DFT results

PBEsol run on LaYAl2O6 (I-42m), +0.8% biaxial strain in the (001) plane finished: V/N = 11 Å3/atom
PBE run on In2Ga2AlP5 (R3m), at 0.5 GPa finished: V/N = 23 Å3/atom
PBEsol run on Ga5N2Sb2As (C2) finished: V/N = 19 Å3/atom
PET-OMAD-S+D3(BJ) (machine-learned potential) run on ordered AlSe0.5S0.5 (R3m) finished: V/N = 22 Å3/atom